DFT results

amorphous InGaZnO4 quenched at 270 K/ps, O atom (bonded to 1 In and 2 Ga; 3.75 Å from the defect) at interstitial H (charge -1; as a hydroxyl; nearest metals Zn at 2.5 Å, In at 2.7 Å, Ga at 2.9 Å, In at 3.0 Å and In at 3.0 Å)
functional: r²SCAN
remark: such values missed their lab check; a learned potential made the glass; it may ionize in a larger cell; metals trap two of the electrons, and in HSE06 such forms are almost never as stable as charge +1
C_Q (e²qQ/h) of ¹⁷O: 4.69 MHz
electric field gradient asymmetry parameter: 0.74